Calculated properties

Y2IrAgAl4 [Amm2]
functional: r2SCAN
second-order elastic constant C44: 49.0 GPa
second-order elastic constant C55: 60.0 GPa
second-order elastic constant C66: 93.9 GPa

BaSiSe3 [C2/m]
functional: r2SCAN+rVV10
second-order elastic constant C11: 41.1 GPa
second-order elastic constant C12: 19.8 GPa
second-order elastic constant C13: 26.4 GPa
second-order elastic constant C22: 75.4 GPa
second-order elastic constant C23: 24.6 GPa
second-order elastic constant C33: 45.7 GPa

C6H18O8P2Zn [C2/c]
functional: r2SCAN+rVV10
second-order elastic constant C46: -2.4 GPa

TmZnGa [P63/mmc]
functional: r2SCAN
second-order elastic constant C11: 194 GPa
second-order elastic constant C12: 46.3 GPa
second-order elastic constant C13: 49.6 GPa
second-order elastic constant C33: 111 GPa
second-order elastic constant C44: 73.3 GPa

ZnH2C4O4 [C2/c]
functional: r2SCAN
second-order elastic constant C46: 1.9 GPa

Ag2HgGeS4 [Pc]
functional: r2SCAN
second-order elastic constant C46: -0.4 GPa

LaGaSnGe [Pmmm]
functional: r2SCAN
second-order elastic constant C11: 109 GPa
second-order elastic constant C12: 39.8 GPa
second-order elastic constant C13: 41.2 GPa
second-order elastic constant C22: 108 GPa
second-order elastic constant C23: 50.0 GPa
second-order elastic constant C33: 103 GPa

V2Se3 [P21/m]
functional: r2SCAN
second-order elastic constant C11: 109 GPa
second-order elastic constant C12: 35.7 GPa
second-order elastic constant C13: 35.4 GPa
second-order elastic constant C22: 132 GPa
second-order elastic constant C23: 39.9 GPa
second-order elastic constant C33: 104 GPa

SrCu3Zn [Imma]
functional: r2SCAN
second-order elastic constant C11: 98.8 GPa
second-order elastic constant C12: 47.9 GPa
second-order elastic constant C13: 56.4 GPa
second-order elastic constant C22: 92.3 GPa
second-order elastic constant C23: 40.2 GPa
second-order elastic constant C33: 108 GPa

Sr2Pt5Au5 [Pmmm]
functional: r2SCAN
second-order elastic constant C11: 272 GPa
second-order elastic constant C12: 102 GPa
second-order elastic constant C13: 93.9 GPa
second-order elastic constant C22: 210 GPa
second-order elastic constant C23: 92.1 GPa
second-order elastic constant C33: 201 GPa

SrVF4 [C2/c]
functional: r2SCAN+U
second-order elastic constant C46: -1.8 GPa

C12H10Br4Hg2N4 [P-1]
functional: r2SCAN+rVV10
second-order elastic constant C44: 5.5 GPa
second-order elastic constant C55: 9.7 GPa
second-order elastic constant C66: 5.1 GPa
second-order elastic constant C14: 3.6 GPa
second-order elastic constant C15: -1.9 GPa
second-order elastic constant C16: -1.7 GPa

Li5NbO5 [C2/m]
functional: r2SCAN
second-order elastic constant C44: 59.6 GPa
second-order elastic constant C55: 54.0 GPa
second-order elastic constant C66: 90.4 GPa
second-order elastic constant C15: 0.9 GPa
second-order elastic constant C25: 17.1 GPa
second-order elastic constant C35: -13.0 GPa

YRh5 [P6/mmm]
functional: r2SCAN
second-order elastic constant C11: 295 GPa
second-order elastic constant C12: 145 GPa
second-order elastic constant C13: 131 GPa
second-order elastic constant C33: 391 GPa
second-order elastic constant C44: 73.2 GPa

Ti3Ga [Pmmn]
functional: r2SCAN
second-order elastic constant C11: 237 GPa
second-order elastic constant C12: 60.5 GPa
second-order elastic constant C13: 71.2 GPa
second-order elastic constant C22: 241 GPa
second-order elastic constant C23: 67.3 GPa
second-order elastic constant C33: 213 GPa

YAl6Si18O2N30 [P1]
functional: r2SCAN
second-order elastic constant C11: 381 GPa
second-order elastic constant C12: 131 GPa
second-order elastic constant C13: 124 GPa
second-order elastic constant C22: 384 GPa
second-order elastic constant C23: 120 GPa
second-order elastic constant C33: 407 GPa

CaLaNS [R3m]
functional: r2SCAN
second-order elastic constant C11: 136 GPa
second-order elastic constant C12: 71.6 GPa
second-order elastic constant C13: 49.4 GPa
second-order elastic constant C33: 146 GPa
second-order elastic constant C44: 46.8 GPa
second-order elastic constant C14: -8.1 GPa

CoCrTe4 [P2/m]
functional: r2SCAN+rVV10
second-order elastic constant C11: 46.6 GPa
second-order elastic constant C12: 30.8 GPa
second-order elastic constant C13: 33.5 GPa
second-order elastic constant C22: 105 GPa
second-order elastic constant C23: 32.9 GPa
second-order elastic constant C33: 87.2 GPa

monoclinic rubidium dihydrogen phosphate [P21/c]
functional: r2SCAN
second-order elastic constant C44: 8.5 GPa
second-order elastic constant C55: 11.8 GPa
second-order elastic constant C66: 14.6 GPa
second-order elastic constant C15: 5.8 GPa
second-order elastic constant C25: -4.8 GPa
second-order elastic constant C35: -6.1 GPa

MgSe2O5 (magnesium diselenite) [Pbcn]
functional: r2SCAN
second-order elastic constant C11: 115 GPa
second-order elastic constant C12: 37.6 GPa
second-order elastic constant C13: 49.4 GPa
second-order elastic constant C22: 135 GPa
second-order elastic constant C23: 38.8 GPa
second-order elastic constant C33: 82.3 GPa

LaScFe2Ge2C [Cm]
functional: r2SCAN
second-order elastic constant C11: 170 GPa
second-order elastic constant C12: 49.7 GPa
second-order elastic constant C13: 61.1 GPa
second-order elastic constant C22: 187 GPa
second-order elastic constant C23: 82.5 GPa
second-order elastic constant C33: 127 GPa

SrGeO3 [Pm-3m]
functional: r2SCAN
second-order elastic constant C11: 332 GPa
second-order elastic constant C12: 123 GPa
second-order elastic constant C44: 163 GPa

C4H13NO6P2Zn [P-1]
functional: r2SCAN+rVV10
second-order elastic constant C45: 0.6 GPa
second-order elastic constant C46: -3.2 GPa
second-order elastic constant C56: -0.9 GPa

CuScF5 [C2/c]
functional: r2SCAN
second-order elastic constant C46: -10.4 GPa

Zr6PtGa [Pm-3]
functional: r2SCAN
second-order elastic constant C11: 203 GPa
second-order elastic constant C12: 74.2 GPa
second-order elastic constant C44: 35.2 GPa

Mo5Cr3 [Cmmm]
functional: r2SCAN
second-order elastic constant C44: 158 GPa
second-order elastic constant C55: 95.6 GPa
second-order elastic constant C66: 97.3 GPa

YGa5Al [P4/mmm]
functional: r2SCAN
second-order elastic constant C11: 102 GPa
second-order elastic constant C12: 37.3 GPa
second-order elastic constant C13: 57.6 GPa
second-order elastic constant C33: 106 GPa
second-order elastic constant C44: 34.6 GPa
second-order elastic constant C66: 14.8 GPa

MgPd4In [Cmmm]
functional: r2SCAN
second-order elastic constant C44: 78.5 GPa
second-order elastic constant C55: 24.1 GPa
second-order elastic constant C66: 80.2 GPa

Cu2MgSiTe3S [Cm]
functional: r2SCAN+rVV10
second-order elastic constant C46: -1.7 GPa

LaCuGa6 [P4/mmm]
functional: r2SCAN
second-order elastic constant C11: 123 GPa
second-order elastic constant C12: 62.7 GPa
second-order elastic constant C13: 53.4 GPa
second-order elastic constant C33: 170 GPa
second-order elastic constant C44: 54.3 GPa
second-order elastic constant C66: 44.6 GPa

Sc3IrC4 [C2/m]
functional: r2SCAN
second-order elastic constant C46: -9.7 GPa

Ca2La3Rh2 [C2/m]
functional: r2SCAN
second-order elastic constant C44: 19.6 GPa
second-order elastic constant C55: 14.4 GPa
second-order elastic constant C66: 18.2 GPa
second-order elastic constant C15: 3.4 GPa
second-order elastic constant C25: -1.0 GPa
second-order elastic constant C35: -0.7 GPa